{"formula": "prereactive complex in the gas-phase abstraction reaction of IrH(CO)4 with CH3 forming Ir(CO)4 and CH4", "case": "doublet", "xc": "PBE0-D3(BJ)//ωB97X-D3(BJ)", "remark": "not checked against measurements; strong spin-orbit coupling is left out", "enthalpy at 298 K relative to the separated reactants [kJ/mol]": -1.2}
{"formula": "Re", "sg": "P63/mmc", "case": "Ta on Re's site", "xc": "RPBE on r²SCAN geometries", "remark": "not checked against measurements", "solution energy (against bulk Ta) [eV]": 0.44}
{"formula": "CF3 elimination from gaseous Zn(CF3)2⁺ yielding Zn(CF3)⁺", "xc": "ωB97M-V//ωB97X-D3(BJ)", "remark": "not checked against measurements", "dissociation energy at 0 K [eV]": 0.94}
{"formula": "gaseous PtS2", "case": "name: platinum disulfide", "xc": "ωB97M-V//ωB97X-D3(BJ)", "remark": "spin-contaminated", "electronic energy of the triplet relative to the singlet [eV]": 0.47}
{"formula": "Ta", "sg": "Im-3m", "case": "[1-11]-oriented step edge on the (110) face, unreconstructed, one layer high, from the vicinal (6 5 -1) surface with terraces 14.7 Å wide", "xc": "LDA on rescaled PBEsol geometries", "remark": "the same calculation in r2SCAN+rVV10 missed its lab check", "step formation energy per period [meV]": 518, "step formation energy per length [meV/Å]": 183.4}
{"formula": "monoclinic HfO2", "sg": "P21/c", "case": "substitutional molybdenum on the hafnium site, net spin 2 μB at charge -2 and 1 μB at charge -3", "xc": "DFT-r2SCAN", "remark": "one charge is never the lowest (negative U); one charge would lose its carrier to a band; such energies were too low in their lab check", "vertical photoionization energy (electron release from charge -3) [eV]": 1.08}
{"formula": "Li2MgPb", "sg": "Fm-3m", "xc": "r²SCAN + Boltzmann transport with electron-phonon scattering", "remark": "this method missed its lab check", "phonon-limited resistivity at 295 K [μΩ cm]": 18.8, "electron mean free path at 295 K, as ρλ over the phonon-limited resistivity [nm]": 10.2}
{"formula": "TiO2 in the rutile structure with Sc on 2 of the Ti sites and 1 O site left vacant in 12 formula units", "case": "lowest arrangement found, stress-free, space group Pm", "xc": "DFT-PBEsol", "remark": "not checked against measurements; the rutile cell can't hold a distortion that may lower it", "calculated band gap [eV]": 1.9}
{"formula": "β-Ga2O3 (C2/m) containing Hf_Ga defects at 9.5×10²⁰ cm⁻³ (2.5% of all Ga sites)", "case": "periodic array of neutral dopants, site beside 6 O, at the undoped r2SCAN lattice, no spin-orbit coupling", "xc": "LAK on r²SCAN geometries", "remark": "not checked against measurements", "Fermi level above the conduction band edge [eV]": 1.002}
{"formula": "a-In–Ga–Zn–O with cation ratio In:Ga:Zn = 2:2:1", "case": "O atom (bonded to 3 Ga at 1.81 to 1.90 Å), defect-free, quenched sample 2", "xc": "HSE06 on r²SCAN geometries", "remark": "such values missed their lab check; a learned potential made the glass", "quadrupole coupling C_Q of ¹⁷O [MHz]": 6.05}
{"formula": "gaseous AlH2(CH3O)", "case": "10 Pa in 100 Pa of N2", "xc": "unimolecular rate theory on r²SCAN-D4//PBE0-D3(BJ)", "remark": "the same calculation in ωB97M-V missed its lab check on main-group rates", "log10 of the total one-step unimolecular decomposition rate in s⁻¹ (100 °C)": -15.9, "log10 of the total one-step unimolecular decomposition rate in s⁻¹ (200 °C)": -9.3, "log10 of the total one-step unimolecular decomposition rate in s⁻¹ (300 °C)": -5.2, "log10 of the total one-step unimolecular decomposition rate in s⁻¹ (400 °C)": -2.4, "temperature at which the total one-step unimolecular decomposition rate reaches 0.01 s⁻¹ [°C]": 420}
{"formula": "interstitial C impurity at the asymmetric Σ75 grain boundary (3 -4 0)/(2 -11 10) of bcc Mo, misorientation angle 52.2°", "case": "site ranked 1 of 140 from the most stable by a learned potential, 0.67 solute atoms per nm²", "xc": "r²SCAN + Landauer transport", "remark": "this method missed its lab check on pure metals' clean boundaries", "specific resistance added to the clean boundary's [fΩ m²]": 0.023, "specific resistance [fΩ m²]": 0.968, "mean electron reflection probability (incident from the (3 -4 0) grain) [%]": 53.6, "mean electron reflection probability (incident from the (2 -11 10) grain) [%]": 52.9, "Landauer conductance per area [×10¹⁵ S/m²]": 0.5503}
{"formula": "hexagonal close-packed Pb", "case": "r2SCAN structure", "xc": "HSE06 + Boltzmann transport with a constant mean free path", "remark": "not checked against measurements", "transverse orbital magnetoresistance Δρ/ρ (averaged over three axes, with field times mean free path at 100 T nm) [%]": 1.5, "transverse orbital magnetoresistance Δρ/ρ (averaged over three axes, with field times mean free path at 1000 T nm) [%]": 28, "longitudinal orbital magnetoresistance Δρ/ρ (averaged over three axes, with field times mean free path at 100 T nm) [%]": 0.81, "longitudinal orbital magnetoresistance Δρ/ρ (averaged over three axes, with field times mean free path at 1000 T nm) [%]": 13}
{"formula": "otherwise H-terminated diamond (111) surface", "case": "reaction C2H2(g) → C2H2* (addition to dangling bonds; one C atom bonds to the bare site) at a bare C atom, a neighbouring C bears H, 0.88 nm² cell", "xc": "transition-state theory on rev-vdW-DF2//r²SCAN+rVV10", "remark": "r2SCAN+rVV10 missed its lab check on barriers", "log10 of the rate of crossing the barrier in s⁻¹ (from the gas at 1 Torr, per free site, 700 °C)": 3.0, "log10 of the rate of crossing the barrier in s⁻¹ (from the gas at 1 Torr, per free site, 900 °C)": 3.1, "log10 of the rate of crossing the barrier in s⁻¹ (from the gas at 1 Torr, per free site, 1100 °C)": 3.2}
{"formula": "Be", "sg": "P63/mmc", "case": "(0001) cleavage, cut between atomic planes 1.78 Å apart", "xc": "PBEsol on rescaled r²SCAN geometries", "remark": "not checked against measurements", "relaxed work of separation (both faces together, in the 1×1 cell) [J/m²]": 3.91, "rigid work of separation (both faces together, unrelaxed) [J/m²]": 3.94, "peak traction (in rigid separation, estimated at r2SCAN's peak opening) [GPa]": 38.2}
{"formula": "Cu(110) under 3% of biaxial tension", "xc": "r²SCAN+rVV10", "work function [eV]": 4.5}